DFT results

| compound | space group | system | functional | V/N [A^3/atom] |
|---|---|---|---|---|
| C4H4As8 | P21/c, no. 14 | 4 GPa | r2SCAN+D3(BJ) | 15.0 |
| Ge11 Si2 Sn1 | R3m, no. 160 | - | PET-OMat-S (machine-learned potential) | 24.2 |